Simulation summary

## K2GeF6 (P-3m1), K vacancy
r²SCAN with HSE06 band edges results
remark: further charges may be stable
acceptor level (0/−1) above E_v: 2.54 eV
acceptor level (0/−1) below E_c: 6.21 eV

## HfCaS3 (Pnma, #62), H interstitial
r²SCAN with HSE06 band edges results
transition level (+1/−1) above E_v: 2.01 eV
transition level (+1/−1) below E_c: 0.33 eV

## Ga7Se10 (R32, #155), N on the Se site, 18f lattice site located at 0.06, 0.86, 0.13
r²SCAN+rVV10 with HSE06 band edges results
donor level (+1/0) above E_v: 0.57 eV
donor level (+1/0) below E_c: 1.98 eV
acceptor level (0/−1) above E_v: 0.62 eV
acceptor level (0/−1) below E_c: 1.93 eV

## bixbyite In2O3 (Ia-3), Mg on In's site next to Mo on In's site
DFT (r2SCAN) results
double donor level (+2/+1) above E_v: 1.45 eV

## Zn2CdS3 (Cc, #9), S antisite on the Cd site
hybrid DFT (HSE06) results
double acceptor level (−1/−2) above E_v: 2.07 eV
double acceptor level (−1/−2) below E_c: 0.75 eV

## K2Si2O5 (Cc, #9), Al on the Si site, site 4a: 0.1 0.27 0.22
hybrid DFT (HSE06) results
acceptor level (0/−1) above E_v: 1.91 eV
acceptor level (0/−1) below E_c: 4.26 eV

## CaMg3GeN4 (Cm), Co on Mg's site, site 2a at 0.34 0 0.54
hybrid DFT (HSE06) results
remark: further charges may be stable
donor level (+1/0) above E_v: 0.93 eV
donor level (+1/0) below E_c: 1.39 eV

## Ca2SrP2 (P-3m1, #164), native Ca interstitial
hybrid DFT (HSE06) results
remark: further charges may be stable
double donor level (+2/+1) above E_v: 2.07 eV
double donor level (+2/+1) below E_c: 0.25 eV
donor level (+1/0) above E_v: 2.26 eV
donor level (+1/0) below E_c: 0.06 eV

## monoclinic HfO2 (P21/c, #14), N–Lu complex (N_O–Lu_Hf)
hybrid DFT (HSE06) results
remark: the host may rearrange around Lu_Hf–N_O(+2); the host may rearrange around Lu_Hf–N_O(+1)
double donor level (+2/+1) above E_v: 1.63 eV
double donor level (+2/+1) below E_c: 4.06 eV

## Al6Sr2O11 (Pnnm, #58), H interstitial
hybrid DFT (HSE06) results
transition level (+1/−1) above E_v: 3.84 eV
transition level (+1/−1) below E_c: 2.11 eV

## Sr3ScP3 (P21/c), interstitial H
DD-RSH-CAM results
transition level (+1/−1) above E_v: 1.55 eV
transition level (+1/−1) below E_c: 1.13 eV

## SiN2 (Pa-3), S on N's site
hybrid DFT (HSE06) results
remark: further charges may be stable
transition level (+1/−1) above E_v: 4.33 eV
transition level (+1/−1) below E_c: 2.40 eV

## Cd2Si2AsP3 (C2, #5), As vacancy
hybrid DFT (HSE06) results
triple donor level (+3/+2) above E_v: 0.24 eV
triple donor level (+3/+2) below E_c: 1.67 eV
double donor level (+2/+1) above E_v: 0.32 eV
double donor level (+2/+1) below E_c: 1.59 eV
donor level (+1/0) above E_v: 0.67 eV
donor level (+1/0) below E_c: 1.24 eV

## columbite-type V2MgO6 (Pbcn, #60), Ni on the Mg site
r²SCAN with HSE06 band edges results
remark: further charges may be stable
double donor level (+2/+1) above E_v: 0.81 eV
double donor level (+2/+1) below E_c: 2.75 eV
donor level (+1/0) above E_v: 0.97 eV
donor level (+1/0) below E_c: 2.60 eV

## Sr3Ba3Sb2N2 (P63/mmc, #194), La on the Ba site
r²SCAN+rVV10 with HSE06 band edges results
donor level (+1/0) above E_v: 1.34 eV
donor level (+1/0) below E_c: 0.01 eV

## inverse spinel SnZn2O4 (Imma, #74), Sn antisite on the Zn site, Wyckoff position 4c at (0.25, 0.25, 0.25)
DD-RSH-CAM results
remark: further charges may be stable
double donor level (+2/+1) above E_v: 4.20 eV
double donor level (+2/+1) below E_c: 0.11 eV
donor level (+1/0) above E_v: 4.28 eV
donor level (+1/0) below E_c: 0.03 eV

## ordered Ga0.875Al0.125Sb (F-43m, #216), O on the Sb site, at (0.37, 0.37, 0.37) on a 16e lattice site
hybrid DFT (HSE06) results
transition level (+1/−1) above E_v: 0.40 eV
transition level (+1/−1) below E_c: 0.52 eV

## chalcopyrite GaCuSe2, Cu vacancy
r²SCAN with HSE06 band edges results
acceptor level (0/−1) above E_v: 0.05 eV
acceptor level (0/−1) below E_c: 1.30 eV

## AlZnLa3S7 (P63, #173), N on the S site, 2b site (1/3, 2/3, 0.78)
r²SCAN with HSE06 band edges results
transition level (+3/0) above E_v: 0.35 eV
transition level (+3/0) below E_c: 2.96 eV
acceptor level (0/−1) above E_v: 0.49 eV
acceptor level (0/−1) below E_c: 2.82 eV

## chernovite-(Y) (YAsO4), Zr on the Y site
hybrid DFT (HSE06) results
transition level (+1/−1) above E_v: 4.74 eV
transition level (+1/−1) below E_c: 1.37 eV

## ErNaS2 (R-3m, #166), Zr on the Er site
DD-RSH-CAM results
remark: further charges may be stable; 4f levels left out
donor level (+1/0) above E_v: 3.08 eV
donor level (+1/0) below E_c: 0.85 eV
acceptor level (0/−1) above E_v: 3.73 eV
acceptor level (0/−1) below E_c: 0.20 eV

## monoclinic ZrO2 (P21/c, #14), Hf–Cl complex (Hf_Zr–Cl_O)
DFT (r2SCAN) results
remark: Cl_O–Hf_Zr(+3) has rearranged away from the named sites; the host may rearrange around Cl_O–Hf_Zr(+3)
transition level (+3/+1) above E_v: -0.18 eV

## ordered CdSe0.2S0.8 (R3m, #160), S antisite on the Cd site, site 3a: 0 0 0.8
hybrid DFT (HSE06) results
remark: further charges may be stable
donor level (+1/0) above E_v: 0.45 eV
donor level (+1/0) below E_c: 1.26 eV
acceptor level (0/−1) above E_v: 1.49 eV
acceptor level (0/−1) below E_c: 0.23 eV
double acceptor level (−1/−2) above E_v: 1.68 eV
double acceptor level (−1/−2) below E_c: 0.04 eV

## TeSeO4 (Cc), Al on Te's site
r²SCAN with HSE06 band edges results
remark: further charges may be stable
transition level (−1/−3) above E_v: 2.73 eV
transition level (−1/−3) below E_c: 1.46 eV

## CaCu2S2 (P-3m1), F on S's site
r²SCAN with HSE06 band edges results
transition level (+1/−1) above E_v: 1.74 eV
transition level (+1/−1) below E_c: 0.68 eV

## YMgInS4 (Imma), N on S's site, site 8i at 0.24 0.25 0.01
DD-RSH-CAM results
triple donor level (+3/+2) above E_v: 0.92 eV
triple donor level (+3/+2) below E_c: 1.30 eV
transition level (+2/−1) above E_v: 1.08 eV
transition level (+2/−1) below E_c: 1.14 eV

## Ba3NF3 (P21/m, #11), C on the N site
r²SCAN with HSE06 band edges results
donor level (+1/0) above E_v: 0.96 eV
donor level (+1/0) below E_c: 1.32 eV
acceptor level (0/−1) above E_v: 1.68 eV
acceptor level (0/−1) below E_c: 0.59 eV

## In2O5P (P-1, #2), In vacancy, Wyckoff site 2i, x = 0.07, y = 0.29, z = 0.01
r²SCAN with HSE06 band edges results
remark: further charges may be stable
acceptor level (0/−1) above E_v: 1.39 eV
acceptor level (0/−1) below E_c: 1.96 eV
double acceptor level (−1/−2) above E_v: 2.31 eV
double acceptor level (−1/−2) below E_c: 1.04 eV
triple acceptor level (−2/−3) above E_v: 2.53 eV
triple acceptor level (−2/−3) below E_c: 0.81 eV

## ZnHg2S3 (Cmc21, #36), Zn vacancy
r²SCAN with HSE06 band edges results
remark: further charges may be stable
transition level (+4/+2) above E_v: 0.21 eV
transition level (+4/+2) below E_c: 1.05 eV
transition level (+2/0) above E_v: 0.58 eV
transition level (+2/0) below E_c: 0.68 eV
transition level (0/−2) above E_v: 0.76 eV
transition level (0/−2) below E_c: 0.50 eV

## HfZrO4 (P21), Ga on Zr's site
DD-RSH-CAM results
remark: further charges may be stable
transition level (+1/−1) above E_v: 1.91 eV
transition level (+1/−1) below E_c: 4.82 eV

## NdSF (P4/nmm), interstitial S
r²SCAN with HSE06 band edges results
remark: 4f levels left out
double donor level (+2/+1) above E_v: 0.65 eV
double donor level (+2/+1) below E_c: 1.51 eV
donor level (+1/0) above E_v: 0.70 eV
donor level (+1/0) below E_c: 1.45 eV

## diamond cubic Si, Mn interstitial
DFT (r2SCAN) results
double donor level (+2/+1) above E_v: 0.03 eV
donor level (+1/0) above E_v: 0.47 eV
measured: Si (Fd-3m): defect level above the valence band 0.27 eV (for Mn, double donor, interstitial, activation energy), defect level above the valence band 0.75 eV (for Mn, donor (0/+), interstitial)